Calculated properties

Calculations on the gas-phase reaction Ti(tBu)Cl3 → TiHCl3 + Me2C=CH2 with PBE0-D3(BJ) yield an absolute wavenumber of the transition state's imaginary normal mode of 278 cm^-1, a d(C-H) of the breaking bond in the transition state of 1.746 Å, a d(Ti-C) of the breaking bond in the transition state of 2.571 Å and a d(Ti-H) of the forming bond in the transition state of 1.662 Å.
With PBEsol ΔSCF on r2SCAN+rVV10 geometries, we obtain for a surface O atom (bonded to 2 La, and to Hf of the adsorbate; 1.1 Å above the adsorbate-free surface's top heavy atom) beside the adsorbed product of the step Hf(NMe2)4 → Hf(NMe2)3* + NMe2* on clean hexagonal La2O3(0001) (0.83 nm⁻² coverage) (remark: its lab check passed, but had no case like this; the substrate's O line converged slowly; the product may have lower forms; a little less sure, as it converged slowly) an O 1s core-level shift with respect to the substrate line of 0.11 eV.
Calculations on an Au interstitial in alpha-aluminium oxide (total magnetic moment 0 μB for q = +1 and 1 μB for q = 0, metastable configuration at q = +1) with DD-r2SCAN (remark: one charge is never the lowest (negative U); from an extrapolated curve; such barriers missed their lab check, and real ones can be far lower) yield a classical barrier to electron trapping by the defect in charge state +1, from configuration-coordinate curves of 0.60 eV.
Calculations on a surface W atom (bonded to 10 W, and to 2 C of the adsorbate; 0.1 Å above the adsorbate-free surface's top heavy atom) beside intact adsorbed Ru(EtCp)2 on bare W(110) (coverage 0.88 per nm²) with PBEsol ΔSCF on r2SCAN+rVV10 geometries (remark: its lab check passed, but had no case like this; partly dissociated, with a bond stretched by over 18%) yield a W 4f7/2 core-level binding energy relative to E_F (calibrated against one experimental peak) of 31.28 eV and a W 4f7/2 core-level shift with respect to the substrate line of -0.11 eV.
Calculations on the gas-phase dissociative electron attachment e⁻ + NbF5(CO) → NbF4(CO) + F⁻ with PBE0-D3(BJ)//ωB97X-D3(BJ) (remark: not checked against measurements) yield a thermodynamic threshold (T = 0 K) of 1.82 eV.
Calculations on 4H-SiC(0001), with one H on each top Si atom, after adsorbing 1.0 HCl per nm² (lateral cell area of 0.98 nm²) with r2SCAN+rVV10 (remark: a rebuilt layer, which a real surface needn't reach; from a provisional projection; on the hexagonally stacked one of this polytype's two terraces) yield an ICOHP(H-Si), mean for added H bonded to 1 Si of -6.72 eV and an ICOBI bond index of the H–Si bonds, averaged over added H with Si coordination number 1 of 0.81.
With r2SCAN+rVV10//rev-vdW-DF2, we obtain for the (111) surface of CuAl2 [I4/mcm] (outer planes as cut: Al2/Al/Cu2/Al at depths of 0.0/0.6/0.8/1.0 Å, axes: 6.0 × 6.0 × 4.9 Å) (remark: not checked against measurements) an E_vac − E_F of 4.35 eV.
Calculations on star-C4 adsorbed on Si-terminated NbSi2(10-12) (star-C4: three bare carbon atoms around a fourth) with rev-vdW-DF2 yield a nearest surface Si distance from adsorbate C of 1.80 Å, a nearest surface Nb distance from adsorbate C of 2.20 Å and a longest C-C bond length in the adsorbate of 1.50 Å.
With r2SCAN, we obtain for N_O in amorphous In-Ga oxide (In:Ga = 3:1) (O site, d(Ga–O) = 1.81, 1.99 Å and d(In–O) = 2.10 Å in the defect-free cell) (remark: a learned potential made the glass; not checked against measurements, and a related check on crystals missed; a single hole may be bound too weakly; one site in one model; includes a lasting rearrangement of the glass) an effective two-electron correlation energy (U_eff) of -0.43 eV.
Calculations on the gas-phase dissociative ionization e⁻ + RhCp(C2H4)(CO) → Rh(C2H4)(CO)⁺ + Cp + 2 e⁻ with PBE0-D3(BJ)//ωB97X-D3(BJ) (remark: not checked against measurements; a ground state's spin is unsure) yield a thermodynamic threshold (T = 0 K) of 10.81 eV.
Calculations on Me-amd adsorbed on Ni/Si-terminated NiSi(010) (axes b < a < c) (Me-amd: N,N'-dimethylacetamidinate) with r2SCAN+rVV10//rev-vdW-DF2 (remark: the same calculation in rev-vdW-DF2 missed its lab check) yield an E_form (ref. CH4(g), NH3(g), H2(g)) of 2.44 eV.
With a mean-field microkinetic model on rev-vdW-DF2 (worse than guessing on published processes), we obtain for thermal atomic layer deposition of Ir on Ir(111) using IrCl3, CH3CH2I and H2, pulsed in that order (doses: 10 Pa for 2 s then 100 Pa for 10 s then 100 Pa for 10 s, with 5 s purges) (remark: this model missed its lab check; near this end, growth may be false, as a reactant would probably just condense) a minimum ALD-window substrate temperature (50–400 °C scanned) of 100 °C and an ALD process window, max. temperature (50–400 °C scanned) of 225 °C.
Calculations on ScCl* on Al/Sc-terminated Al3Sc(111) with optB88-vdW//rev-vdW-DF2 (remark: the same calculation in rev-vdW-DF2 missed its lab check) yield a formation energy referenced to solid Sc and gas-phase HCl and H2 of -2.38 eV.
With RPBE on rescaled r2SCAN geometries, we obtain for a freestanding 1.12 nm (10-10) film of molybdenum monophosphide (MoP) [P-6m2, No. 187] (8 atomic planes, top and bottom surfaces differ, upper one terminated by P) (remark: this method missed its lab check on elements' work functions) a (Φ_top + Φ_bottom)/2 of 4.63 eV.
Calculations on electron-impact ion-pair formation from gas-phase SnF3Cl giving SnF2Cl⁺ and F⁻ with CCSD(T)//ωB97X-D3(BJ) (remark: not checked against measurements) yield a thermodynamic threshold (T = 0 K) of 10.85 eV.
With a collision-limit estimate on PBE0-D3(BJ), we obtain for the gas-phase reaction PdBr → Pd + Br (remark: not checked against measurements) a log10(k∞,max/s⁻¹) at 200 °C of -13.2, a log10(k∞,max/s⁻¹) at 300 °C of -8.5 and a log10(k∞,max/s⁻¹) at 400 °C of -5.2.
With ωB97M-V//ωB97X-D3(BJ), we obtain for the CHF2CH2⁺ (rearranged) + F + 2e⁻ channel in the electron ionization of gas-phase CH2FCHF2 (parent molecule: 1,1,2-trifluoroethane) a thermodynamic threshold (T = 0 K) of 12.21 eV.
With r2SCAN+rVV10, we obtain for a parallel bilayer of SnSe2 with its upper layer shifted 1/6 of the cell's long diagonal from AbC CaB stacking (sites lettered from the bottom, anions in capitals, AbC AbC is at 1/3) (remark: not checked against measurements) an energy difference ΔE from the AbC AbC configuration of 55.76 meV per unit cell and a vdW gap d_vdW (atomic plane to atomic plane) of 3.560 Å.
With PBEsol on HSE06 geometries, we obtain for a defect pair of a substitutional Pt impurity and an O interstitial in diamond cubic elemental silicon (charge -1, spin 1/2, about Cs symmetry, nucleus: Pt with 4 Si at 2.29 to 2.34 Å, part of the defect and with the most spin) (remark: transition-metal guests' couplings missed their lab check; not a gapped ground state in this method; sensitive to the k-mesh; rough, as it's sensitive to the k-mesh; the orbital term is left out, and may be large) an anisotropic ¹⁹⁵Pt hyperfine coupling constant b (A∥ = a + 2b) of 133 MHz.
Calculations on a Pb-on-Sr substitution in cubic strontium titanium oxide (growth conditions chosen to minimise the dopant's formation energy, chemical potentials of 0 eV (Pb) and -4.51 eV (Sr) referenced to the elements) with r2SCAN with HSE06 band edges (remark: not checked against measurements) yield a charge-state 0 formation energy (E_F at the VB maximum) of 0.15 eV and a defect formation energy at mid-gap of 0.15 eV.
Calculations on a Zn atom (bonded to 4 O; 3.60 Å from the defect) at an O vacancy holding one H (charge -1; as H on metal; the missing O was bonded to 2 Ga and 1 Zn; nearest metals Zn at 1.6 Å, Ga at 1.8 Å, Ga at 1.9 Å, Zn at 3.2 Å and In at 3.3 Å) in amorphous InGaZnO4 with r2SCAN (remark: not checked against measurements; a learned potential made the glass; it may ionize in a larger cell; metals trap two of the electrons, and in HSE06 such forms are almost never as stable as charge +1; without the cell's charged background, about 0.2 eV higher per unit of positive charge; with the core hole its sign may differ) yield an initial-state ΔBE(Zn 1s) vs. the Zn mean in the defect-free film of 0.06 eV and an initial-state Zn 1s core-level shift (CLS) from the same atom's binding energy in the pristine structure of 0.13 eV.
With RPBE, we obtain for a Ge dangling bond (backed by three Ge) near the interface of nitrided GeO2 on Ge(001) (0.9 Å into the Ge from interface 1, total charge 0, reaction: Ge• + H2 → Ge-H + H) (remark: one path at one site in one model; the released atom ends up bonded, not free; an end point may not be fully relaxed; not checked against measurements) an initial-state energy on the reaction path, measured from the bare neutral dangling bond and isolated H2 of 0.62 eV and a ΔE of reaction, isolated reactants to isolated products of 1.86 eV.
With HSE06 on r2SCAN geometries, we obtain for a Zn atom (bonded to 4 O; 3.73 Å from the defect) at an O vacancy (charge 0; the missing O was bonded to 2 Ga and 1 Zn; nearest metals Ga at 1.4 Å, Ga at 1.6 Å, Zn at 1.7 Å, Zn at 3.3 Å and Zn at 3.4 Å) in a-GaZnO (Ga:Zn = 1:5) (remark: such values missed their lab check; a learned potential made the glass) a C_Q(⁶⁷Zn) of -24.4 MHz.
Calculations on Mg at the coincidence interface of Cu(111) with β-Si3N4(0001) (one solute atom per 0.50 nm², matched at 9:1 surface cells, rotated by 0°, Si3N4 strained by -0.3% and -0.3%) with r2SCAN (remark: this method missed its lab check; an idealized interface, with no sites tried inside the Si3N4; the conductor would break within itself first; the fracture surfaces are metastable; includes a transfer of charge that parted faces wouldn't have) yield a change in ideal work of separation per segregant atom, Rice-Wang thermodynamic model, segregant on the Si3N4 fracture surface (negative if embrittling) of -0.73 eV and a ΔW_sep/A, solute on the Si3N4 fracture surface of -0.23 J/m².